First-principles data

At the WC level, zirconium disilicide (ZrSi2) (P6_222) shows a near-Fermi-level density of states (DOS, window half-width ≈ 0.2 eV) of 0.460 states/eV per atom.
At the PBEsol level, Rh7Co (Fm-3m) (remark: not the ground state) shows a cell volume per atom of 13.2 Å3/atom.
At the rev-vdW-DF2 level, RhTeCl (C2/m) (remark: doubtful) shows a conduction-band effective mass of 0.44 m₀.
At the r2SCAN+D3(BJ) level, Cu4CdHgBr8 (Amm2) shows a directionally averaged hole effective mass (harmonic mean) of 0.953 m₀.
At the HSE06 level, SrPd2Si2 (P4/nmm) shows a bulk modulus B0 of 97 GPa.
At the PET-OMat-S (machine-learned potential) level, VFe5S8 (Pm) (at 5 GPa) shows a cell volume per atom of 14.7 Å3/atom.
According to r2SCAN+D3(BJ), C10H7Cl2NO3S (P-1) has a cell volume per atom of 12.0 Å3/atom.
According to PBEsol, Pt7Ge3Si (P-6m2) (remark: doubtful: it relaxed to a cell whose proportions differ from the given one's by over 8%) has a formation energy from the elements of -0.33 eV atom⁻¹.
According to r2SCAN, orthorhombic chromium monoboride (+1.5% shear strain between [001] and [100]) has an average nearest-neighbor distance of 1.950 Å, a distance from boron to the closest atom in its first coordination shell of 1.770 Å and a maximum distance from B to its first-shell neighbors of 1.770 Å.
At the HISS level, In6BSb7 (R3) shows a theoretical minimum direct band gap of 0.909 eV and a directionally averaged hole effective mass (harmonic mean) of 0.105 m₀.
At the rVV10 level, carbon tetraiodide (CI4) (I-42m) (remark: doubtful) shows a directionally averaged hole effective mass (harmonic mean) of 0.845 m₀.
According to GW (G0W0 from r2SCAN), antimony telluride (Sb2Te3) (P-3m1) (+3% uniaxial strain along [1-100], other dimensions held) has a theoretical bandgap of 0.59 eV. As measured, unstrained Sb2Te3 (phase not stated) has a band gap of 0.3 eV (thermal gap, slowly crystallized samples; zero gap also reported).
According to mBEEF, cesium hexabromotantalate(V) (CsTaBr6) (C2/m) has a theoretical bandgap of 2.30 eV.
According to r2SCAN, RbCaCO3F (P-6m2) has a theoretical bandgap of 4.96 eV.
According to HSE06+D3, neon (Ne) (Fm-3m) has a bulk modulus B0 of 5 GPa. When Ne (solid, Fm-3m) is measured, the bulk modulus is 1.097 GPa (4 K, isothermal, diamond-anvil XRD).
At the WC level, B4 magnesium selenide shows a directionally averaged hole effective mass (harmonic mean) of 0.541 m₀.